surface reaction N(CH₃)₂_ad → CH₃NCH₂_ad + H_ad on Si-terminated NbSi₂(10-12) in the presence of 5.9 coadsorbed N per nm², supercell area of 1.53 nm²
functional: optB88-vdW//rev-vdW-DF2
remark: the same calculation in rev-vdW-DF2 missed its lab check on clean surfaces' barriers; the layer has a lower arrangement that the search missed; the surface itself rearranges; the barrier may be too low, as DFT didn't follow the whole path
transition-state destabilisation relative to the clean surface, both energies referenced to the gas (positive = less stable): -0.23 eV

N₂H₄* + F* → NH₂NH* + HF* over Mo(321) at an F precoverage of 10.8 per nm², supercell area of 1.11 nm²
functional: optB88-vdW//rev-vdW-DF2
remark: the same calculation in rev-vdW-DF2 missed its lab check on clean surfaces' barriers; it binds differently on the clean surface
transition-state destabilisation relative to the clean surface, both energies referenced to the gas (positive = less stable): 1.31 eV